First-principles data

In₄AlAs₅ (#119), -1.6% uniaxial deformation along [100] by PBE+D3 => V/N 27.7 A^3/atom
CuGaS₂ (#38) by SevenNet-0+D3(BJ) (machine-learned potential) => transverse sound velocity vt of the polycrystalline aggregate 2.067 km/s, Debye temperature from elastic constants 261.9 K [experimental value: CuGaS2 (I-42d): Debye temperature = 356 K (T to 0 K limit)]
HfZr₂TiO₈ (#121), +3% uniaxial deformation along [100] by r2SCAN => V/N 11.1 A^3/atom
ZrSi₅N₈ (#82), (001)-plane biaxial strain: +1.5%, cell clamped out of plane by LDA => ⟨dNN⟩ 1.763 Å, minimum distance from Si to its nearest neighbors 1.711 Å, longest Si bond length in the first coordination shell 1.824 Å
Ga₈P₃As₅ (#3), -0.75% uniaxial deformation along [100] by CHGNet 0.3.0 (machine-learned potential) => V/N 22.5 A^3/atom
VN (#225) by PBE => bulk modulus 314 GPa [experimental value: VN (B1, Fm-3m): bulk modulus = 268 GPa (film on MgO substrate, may not reflect bulk value)]
Ta₂WN₃ (#189) by PBE => heat of formation -0.84 eV/atom
MoSnS₄ (#65), using the VSnS₄ cell parameters by PBEsol => ⟨dNN⟩ 2.388 Å, mean Mo-site bond distance (CN = 6) 2.373 Å
body-centered cubic Ta by PBEsol => D(E) averaged from about 0.2 eV below to about 0.2 eV above EF 1.306 states/eV per atom, avg. Fermi velocity vF 6.127 10⁵ m/s, Hill-averaged shear modulus GH 70.37 GPa, isotropic Young's modulus in the Voigt–Reuss–Hill (VRH) scheme 189.8 GPa, single-crystal elastic constant C11 291.1 GPa, single-crystal elastic constant C12 168.5 GPa [experimental value: shear modulus = 69 GPa (bcc (A2)), Young's modulus = 186 GPa (body-centered cubic, 298 K), C11 = 261 GPa (bcc), C12 = 160.8 GPa (single crystal, 300 K)]
Ta₄VC₅ (#12) by MACE-MPA-0 (machine-learned potential) => V/N 10.8 A^3/atom
Ge3Si3N8 (C2) by PBEsol => effective mass of electrons 0.37 mₑ
Cd₆S₃SeTe₂ (#25) by MACE-MPA-0 (machine-learned potential) => lowest zone-center optical phonon frequency (negative if imaginary) 26.72 cm^-1
NaGaSe₂ (#140) by MACE-MPA-0 (machine-learned potential) => heat of formation -0.85 eV/atom
TiVPb₃ (#64) by PBE => maximum local spin moment 1.090 μB
TiSn2S4Se2 (P-3m1), +1.6% biaxial strain in the (0001) plane by PET-MAD-S 1.6+D3(BJ) (machine-learned potential) => strain energy per atom 5.405 meV/atom, average in-plane stress (σxx + σyy)/2 (tensile > 0) 2.318 GPa
La₂MnTi₃O₁₀ (#119) by SevenNet-0 (machine-learned potential) => V/N 12.9 A^3/atom